{"formula": "wurtzite ZnO with 25% Be on the cation sublattice", "case": "-3% biaxially strained (0001) film, disorder represented by a single Zn36Be12O48 SQS, concerted polarization flip through the flat-layered hexagonal structure", "xc": "r²SCAN", "remark": "not checked against measurements", "ferroelectric switching barrier [meV per formula unit]": 286.4, "ΔE between final and initial polarization states, E_final − E_initial, with dopants kept on their original sites [meV per formula unit]": -2.3, "P_s = ΔP/2 along the c axis [μC/cm2]": 103.4}
{"formula": "scission of the hafnium–oxygen bond of Hf(OH)3-OY(OH)2(H2O), a cluster model of doped or mixed HfO2, by HF in water", "case": "3 additional explicit water molecules, 1 M etchant, pathway in which the metal first binds the incoming group", "xc": "r2SCAN-D4/SMD//B3LYP-D4", "remark": "this method missed its lab check; a structure keeps a stray imaginary mode; the metal has fewer neighbors than in many solids, so may react far more easily than its film; the metal may hold too few waters; ωB97M-V's barriers on metals are below measured ones; forms with a further bridge, which can be much lower, were left out", "Gibbs free energy barrier at 25 °C (largest rise from the reactants or any preceding minimum) [kJ/mol]": 50.4, "log10 of the pseudo-first-order Eyring rate constant per bond in s⁻¹ at 25 °C and 1 mol/L etchant": 4.0}
{"formula": "dimerized Si0.5Ge0.5(100)-(2×1) with all dimer atoms singly capped by chlorine", "case": "etch step (*Si)SiCl3 + *Ge-Cl → *Si-*Ge + SiCl4(g), where the two that stay were already bonded before the step (SiCl4 leaving, with a neighbour's Cl; once the site has reacted with 2 Cl2), reactant geometry at the Si center: r(Si-Cl) = 2.05, 2.05, 2.06 Å, r(Si-Si) = 2.46 Å, the 2.46 Å bond dissociates, in-plane cell area 1.22 nm²", "xc": "r2SCAN+rVV10", "remark": "includes the strain of a crowded layer; one random arrangement of the alloy", "ΔZPE for the barrier (transition state minus initial state) [eV]": -0.04}
{"formula": "amorphous In-Ga mixed oxide with a molar In-to-Ga ratio of 1:5", "case": "Ga atom (bonded to 4 O; to 5 O without the defect; 3.97 Å from the defect) at an O vacancy (charge +2; the missing O was bonded to 3 Ga; nearest metals Ga at 2.1 Å, Ga at 2.4 Å, Ga at 3.0 Å, Ga at 3.1 Å and Ga at 3.6 Å)", "xc": "r²SCAN", "remark": "such values missed their lab check; a learned potential made the glass; includes a lasting rearrangement of the glass", "quadrupole interaction constant C_Q of the ⁷¹Ga nucleus [MHz]": 26.7, "electric-field-gradient (EFG) asymmetry η": 0.47}
{"formula": "4H-SiC", "case": "complex of P replacing Si and the Si vacancy, Si h site and Si k site, spin polarization 3 μB at q=0, 2 μB at q=-1, metastable atomic arrangement at q=0", "xc": "HSE", "remark": "such barriers missed their lab check, and real ones can be far lower", "Marcus barrier for conduction-band electron capture by the 0 charge state [eV]": 1.20, "classical hole trapping barrier from configuration-coordinate potential energy curves, defect charge -1 before capture [eV]": 1.80, "non-radiative hole-capture barrier by Marcus theory, starting from charge state -1 [eV]": 1.73}
{"formula": "the aqueous cleavage of the Si-Si bond of SiH(SiH3)2-SiH3 (a cluster model of silicon) by HF2⁻", "case": "2 further explicit waters, etchant at 1 mol/L, associative path", "xc": "LC-ωPBE-D3(BJ)/SMD//B3LYP-D4", "remark": "this method missed its lab check", "free energy of the pre-reaction complex with respect to the isolated reactants at 25 °C [kJ/mol]": 30.3, "G(TS1) − G(separated reactants) for Si–F formation at 25 °C [kJ/mol]": 78.3, "ΔG of the first intermediate (adduct) vs. separated reactants at 25 °C [kJ/mol]": 75.8, "ΔG‡ of TS2 (Si–Si scission, 25 °C) measured from the separated reactants [kJ/mol]": 120.7, "second-intermediate free energy referenced to the free reactants (bond broken, entering group bonded to the centre, 25 °C) [kJ/mol]": 119.0, "G(TS3, H transfer) − G(isolated reactants) at 25 °C [kJ/mol]": 118.4}
{"formula": "MoC", "sg": "No. 187", "case": "Zn diffusion by exchange with a vacancy, substituting for Mo, as a complex with a vacant Mo site", "xc": "PBEsol on r2SCAN geometries", "remark": "not checked against measurements; activation energies built on it missed their lab check", "E_m in the (001) plane [eV]": 3.21, "upper bound on the migration barrier for three-dimensional diffusion [eV]": 3.97, "highest saddle-point energy for solute jumps, relative to the most stable solute–vacancy pair [eV]": 1.59}
{"formula": "gaseous SeH(NiPr2)", "case": "name: (diisopropylamido)hydridoselenium", "xc": "G0W0@ωB97X-D3(BJ)//ωB97X-D3(BJ)", "E_B of occupied level 7 (numbered from the HOMO, degenerate levels grouped) [eV]": 12.7, "E_B of occupied level 8 (numbered from the HOMO, degenerate levels grouped) [eV]": 12.8, "E_B of occupied level 9 (numbered from the HOMO, degenerate levels grouped) [eV]": 13.7, "E_B of occupied level 10 (numbered from the HOMO, degenerate levels grouped) [eV]": 14.1, "E_B of occupied level 11 (numbered from the HOMO, degenerate levels grouped) [eV]": 14.5, "E_B of occupied level 12 (numbered from the HOMO, degenerate levels grouped) [eV]": 15.1}
{"formula": "zinc-blende BP", "sg": "F-43m", "case": "Cr on B's site, charge -1, no free-carrier scattering, 1e20 defects/cm³", "xc": "HSE06 (partly with r2SCAN force constants) + T-matrix and Boltzmann transport", "remark": "the same calculation in r2SCAN missed its lab check on dopants that give free carriers; from a small supercell, whose images affect the defect strongly", "⟨τ_ph-def⁻¹⟩ at 1.5 THz (mass difference only) [ns⁻¹]": 0.063, "⟨τ_ph-def⁻¹⟩ at 2 THz (mass difference only) [ns⁻¹]": 0.22, "⟨τ_ph-def⁻¹⟩ at 3 THz (mass difference only) [ns⁻¹]": 1.4, "⟨τ_ph-def⁻¹⟩ at 4 THz (mass difference only) [ns⁻¹]": 6.6, "⟨τ_ph-def⁻¹⟩ at 6 THz (mass difference only) [ns⁻¹]": 120, "⟨τ_ph-def⁻¹⟩ at 8 THz (mass difference only) [ns⁻¹]": 81}
{"formula": "α-Al2O3", "case": "complex of Mg replacing Al and Si replacing Al, charge +1, spin 1/2, about C1 symmetry, nucleus: O with 4 Al at 1.88 to 2.04 Å, 2.47 Å from the atom with the most spin", "xc": "HSE", "a_iso(¹⁷O) [MHz]": -21.4, "anisotropic ¹⁷O hyperfine coupling constant b (A∥ = a + 2b) [MHz]": -29.2, "quadrupolar coupling constant χ of oxygen-17 [MHz]": -1.32, "EFG asymmetry (V_xx − V_yy)/V_zz": 0.80, "local spin population from Voronoi analysis [electrons]": 0.169, "integrated s spin density inside the atomic PAW sphere [electrons]": 0.004}
{"formula": "one NO molecule on free-standing graphene with a hexavacancy formed by removing one six-membered ring", "case": "in a dissociated chemisorbed configuration", "xc": "r2SCAN+rVV10", "remark": "one such state, which may not be the lowest", "vertical distance from the center of mass (COM) to the sheet's midplane [Å]": 0.00, "lateral distance of the center of mass from the defect center [Å]": 0.82, "Bader charge of the molecule's atoms together [e]": -1.99, "minimum distance between N of the molecule and C of the sheet [Å]": 1.40, "minimum distance between O of the molecule and C of the sheet [Å]": 1.43, "N-O distance between the molecule's formerly bonded atoms [Å]": 2.980}
{"formula": "the reaction Ir(CH2CHCH2)(CO)3* → Ir(CO)3* + CH2CHCH2* on Ir(111) precovered with 3.1 CH2CHCH2 per nm²", "case": "1.61 nm² cell", "xc": "rev-vdW-DF2", "remark": "this method missed its lab check on clean surfaces' barriers; a bond is so stretched that an adsorbate may be little more than its pieces; a ligand is bound by another atom than usual; the barrier may be far too high, as the path may not begin at the reactant's lowest pose", "reaction barrier measured from the adsorbed reactant [eV]": 0.77}
{"formula": "bare Ge(100), with buckled dimers (p(2×2))", "case": "P atom (bonded to 3 H, and to Ge of the surface) of intact adsorbed PH3, coverage 0.78 per nm²", "xc": "PBEsol ΔSCF on r2SCAN+rVV10 geometries", "remark": "not checked against measurements", "P 2p3/2 XPS peak shift in binding energy, referenced to P with 3 bonded H neighbours in PH3 vapour [eV]": -0.72}
{"formula": "amorphous In-Ga-Zn-O (In:Ga:Zn = 3:2:1)", "case": "O atom (bonded to 2 Ga and 1 Zn; 3.85 Å from the defect) at an O vacancy with one H 2.9 Å away (charge -1; as H on metal; the missing O was bonded to 1 In, 1 Ga and 2 Zn; the metals nearest to the vacant site are Ga at 1.7 Å, In at 1.9 Å, Zn at 2.2 Å, Zn at 2.3 Å and In at 3.6 Å)", "xc": "HSE06 on r2SCAN geometries", "remark": "such values missed their lab check; a learned potential made the glass; it may ionize in a larger cell; metals trap two of the electrons, and in HSE06 such forms are almost never as stable as charge +1", "electric quadrupole coupling constant C_Q of the O-17 nucleus [MHz]": 6.00}
{"formula": "bare AlN (10-10) substrate", "case": "C atom (bonded to O and Co, and to N of the surface) of intact adsorbed CoCp(CO)2, at a coverage of 1.08/nm²", "xc": "HSE06 ΔSCF on r2SCAN+rVV10 geometries", "remark": "its lab check passed, but had no case like this; less sure, as electrons probably drifted into a level that the hole pulls down", "C 1s binding energy (referenced to the vacuum level of the adsorbate-free surface, calibrated to one measured line) [eV]": 292.38}
{"formula": "bulk Si (Fd-3m) containing O_Si defects at a site fraction of 1.56% (7.7×10²⁰ cm⁻³)", "case": "periodic doping, neutral dopants in a C_2v configuration, cell held at the pristine r2SCAN size and shape, no spin-orbit interaction", "xc": "LAK on r2SCAN geometries", "remark": "not checked against measurements; one dopant per cell can't show mixed charge states", "free carriers per dopant in the host bands": 0.00}
{"formula": "gaseous MgCp(NEt2)", "case": "name: (cyclopentadienyl)(diethylamido)magnesium", "xc": "G0W0@ωB97X-D3(BJ)//ωB97X-D3(BJ)", "E_B of occupied level 1 (numbered from the HOMO, degenerate levels grouped) [eV]": 7.3}
{"formula": "gaseous Zr(SiH3)4", "case": "name: tetrakis(silyl)zirconium", "xc": "binary-encounter-Bethe (BEB) theory on G0W0 levels//ωB97X-D3(BJ)", "remark": "not checked against measurements", "total ionisation cross section σ_ion for 70 eV electrons [Å²]": 24.9, "total ionisation cross section σ_ion for 100 eV electrons [Å²]": 22.9, "total ionisation cross section σ_ion for 200 eV electrons [Å²]": 16.7, "total ionisation cross section σ_ion for 500 eV electrons [Å²]": 9.21, "total ionisation cross section σ_ion for 1000 eV electrons [Å²]": 5.44}
{"formula": "amorphous In-Zn mixed oxide with a molar In-to-Zn ratio of 2:1", "case": "O atom (bonded to 2 In and 2 Zn; 3.89 Å from the defect) at an O vacancy holding one H (charge +1; as H on metal; the missing O was bonded to 3 In and 1 Zn; nearest metals In at 2.1 Å, In at 2.2 Å, In at 2.5 Å, Zn at 2.7 Å and In at 3.6 Å)", "xc": "r²SCAN", "remark": "such values missed their lab check; a learned potential made the glass; includes a lasting rearrangement of the glass", "electric quadrupole coupling constant C_Q of the O-17 nucleus [MHz]": -1.05, "electric-field-gradient (EFG) asymmetry η": 0.29}
{"formula": "amorphous In-Ga-Zn-O (In:Ga:Zn = 10:1:1)", "case": "In atom (neighbours O at 2.12, 2.13, 2.19, 2.28 and 2.35 Å; H at 1.90 Å; nearest metal In at 3.30 Å; 1.9 Å from the defect) at an O vacancy with one H 2.1 Å away (charge -1; as H on metal; the missing O was bonded to 3 In and 1 Zn; the metals nearest to the vacant site are In at 1.6 Å, In at 1.8 Å, Zn at 2.4 Å, In at 2.8 Å and In at 3.5 Å)", "xc": "HSE06 on r2SCAN geometries", "remark": "such values missed their lab check, which had only other elements; a learned potential made the glass; it may ionize in a larger cell; metals trap two of the electrons, and in HSE06 such forms are almost never as stable as charge +1", "¹¹⁵In NMR quadrupolar coupling parameter C_Q [MHz]": 73, "electric-field-gradient (EFG) asymmetry η": 0.75}
{"formula": "amorphous In-Ga mixed oxide with a molar In-to-Ga ratio of 1:2", "case": "O atom (bonded to 2 In and 2 Ga; 3.27 Å from the defect) at an O vacancy (charge +2; the missing O was bonded to 3 Ga; nearest metals Ga at 2.0 Å, Ga at 2.1 Å, Ga at 2.2 Å, In at 3.2 Å and Ga at 3.7 Å)", "xc": "r²SCAN", "remark": "such values missed their lab check; a learned potential made the glass; includes a lasting rearrangement of the glass", "electric quadrupole coupling constant C_Q of the O-17 nucleus [MHz]": -3.35, "electric-field-gradient (EFG) asymmetry η": 0.61}
{"formula": "amorphous In-Ga-Zn oxide (In:Ga:Zn = 2:1:3)", "case": "O atom (bonded to 1 In, 1 Ga and 1 Zn; 3.30 Å from the defect) at an O vacancy (charge +2; the missing O was bonded to 1 Ga and 3 Zn; nearest metals Zn at 2.3 Å, Zn at 2.4 Å, Zn at 2.6 Å, Ga at 3.0 Å and Zn at 3.4 Å)", "xc": "r²SCAN", "remark": "not checked against measurements; a learned potential made the glass; without the cell's charged background, about 0.2 eV higher per unit of positive charge; with the core hole its sign may differ", "initial-state O 1s core-level binding energy shift relative to the O average in the defect-free film [eV]": 0.36, "defect-induced initial-state shift in the O 1s binding energy of the same atom [eV]": 0.27}
{"formula": "DMAS precursor on a clean GaP(110) surface", "case": "not dissociated, surface concentration 0.80E14 cm-2", "xc": "r2SCAN+rVV10", "remark": "this method missed its lab check", "adsorption energy (negative if bound) [eV]": -1.02}
{"formula": "MoP", "sg": "No. 187", "case": "interstitial C atom, other low-energy C position, neighbors P ×1 and Mo ×3, 0.95 Å to the nearest regular P lattice site, off-site host P", "xc": "RPBE on rescaled r2SCAN geometries", "remark": "not checked against measurements", "energy relative to the most stable r2SCAN site (C with 3 Mo and 6 P neighbors) excluding zero-point energy [eV]": 0.11}
{"formula": "the gas-phase insertion CoCl2 + SiF2 → Co(SiClF2)Cl", "xc": "PBE0-D3(BJ)//ωB97X-D3(BJ)", "remark": "the same calculation in ωB97M-V missed its lab check on transition metals' reaction enthalpies; a ground state's spin is unsure", "enthalpy change from reactants to products at 298 K [kJ/mol]": -106.0}
{"formula": "gas-phase protolysis Ir(MeCp)(chd) + HBr → Ir(chd)Br + MeCpH", "case": "MeCpH: 1-methylcyclopentadiene, chd: 1,3-cyclohexadiene", "xc": "r2SCAN-D4//ωB97X-D3(BJ)", "remark": "the same calculation in ωB97M-V missed its lab check on activation energies; the saddle lies below the separated products", "Δ‡H at 298 K (singlet PES, referenced to separated reactants) [kJ/mol]": 71.6}
{"formula": "amorphous In-Ga-Zn-O (In:Ga:Zn = 1:4:1)", "case": "Ga atom (bonded to 4 O; 2.62 Å from the defect) at interstitial H (charge -1; as H on metal; nearest metals Zn at 1.7 Å, Zn at 1.7 Å, Ga at 2.6 Å, Ga at 3.1 Å and In at 3.3 Å)", "xc": "r²SCAN", "remark": "such values missed their lab check; a learned potential made the glass; usually not the lowest form at this charge", "quadrupole interaction constant C_Q of the ⁷¹Ga nucleus [MHz]": -14.9, "electric-field-gradient (EFG) asymmetry η": 0.33}
{"formula": "a-HfO2 functionalized with OH at 6.7 groups/nm²", "case": "C atom (in C6H17HfN2O; bonded to 2 H, N and C; 1.1 Å below the adsorbate-free surface's top heavy atom) of the adsorbed product of the step O-Hf(NEtMe)3* + H2O → O-Hf(NEtMe)2(OH)* + HNEtMe (earlier: Hf(NEtMe)4 binds at O-H and loses NEtMe as HNEtMe), at a coverage of 0.84/nm²", "xc": "r2SCAN ΔSCF on r2SCAN+rVV10 geometries", "remark": "not checked against measurements; one small patch, and a learned potential made the glass; the product may have lower forms", "carbon 1s core-electron binding energy shift (ΔCEBE) from C bonded to 2 H, N and C in gaseous tetrakis(ethylmethylamino)hafnium [eV]": -1.19, "initial-state core-level binding-energy shift of C 1s relative to C bonded to 2 H, N and C in TEMAH gas [eV]": 0.01, "carbon 1s core-level shift, final-state component, relative to C bonded to 2 H, N and C in gaseous TEMAH [eV]": -1.20}
{"formula": "gaseous InMe2(OMe)", "case": "name: methoxodimethylindium", "xc": "G0W0@ωB97X-D3(BJ)//ωB97X-D3(BJ)", "remark": "not checked against measurements", "E_B of occupied level 2 (numbered from the HOMO, degenerate levels grouped) [eV]": 10.0, "E_B of occupied level 3 (numbered from the HOMO, degenerate levels grouped) [eV]": 12.1, "E_B of occupied level 4 (numbered from the HOMO, degenerate levels grouped) [eV]": 13.9, "E_B of occupied level 5 (numbered from the HOMO, degenerate levels grouped) [eV]": 14.0, "E_B of occupied level 6 (numbered from the HOMO, degenerate levels grouped) [eV]": 14.2, "E_B of occupied level 7 (numbered from the HOMO, degenerate levels grouped) [eV]": 14.6}
{"formula": "amorphous In-Zn mixed oxide with a molar In-to-Zn ratio of 1:5", "case": "nearest metal to an H on metal at an O vacancy holding two H (charge 0)", "xc": "HSE06 on r2SCAN geometries", "remark": "such values missed their lab check; a learned potential made the glass", "⁶⁷Zn QCC magnitude (C_Q), avg. of 10 sites where the metal is Zn [MHz]": 21.5, "lowest absolute value of C_Q(⁶⁷Zn) across 10 Zn-occupied sites [MHz]": 9.4, "maximum absolute nuclear quadrupole coupling constant C_Q of zinc-67 among 10 sites where that atom is zinc [MHz]": 55.5, "⁶⁷Zn C_Q magnitude std. dev. (1σ, 10 Zn sites) [MHz]": 14.6}
{"formula": "ZnMgSe2", "sg": "No. 115", "case": "Si replacing Se, alloy with ordered site occupancies", "xc": "DD-RSH-CAM", "ε(0/2+) − E_v [eV]": 1.51, "E_c − ε(0/2+) [eV]": 2.24, "ε(-/0) − E_v [eV]": 2.28, "E_c − ε(-/0) [eV]": 1.47, "ε(2-/-) − E_v [eV]": 3.40, "E_c − ε(2-/-) [eV]": 0.35}
{"formula": "amorphous Ga-Zn mixed oxide with a molar Ga-to-Zn ratio of 1:5", "case": "O atom (bonded to 2 Ga and 1 Zn; to 2 Ga and 2 Zn without the defect; 2.92 Å from the defect) at an O vacancy holding one H (charge +1; as H on metal; the missing O was bonded to 2 Ga and 1 Zn; nearest metals Ga at 1.7 Å, Zn at 2.0 Å, Ga at 2.9 Å, Zn at 3.1 Å and Ga at 3.4 Å)", "xc": "HSE06 on r2SCAN geometries", "remark": "such values missed their lab check; a learned potential made the glass; the sign means little, as η is near 1", "electric quadrupole coupling constant C_Q of the O-17 nucleus [MHz]": 4.43}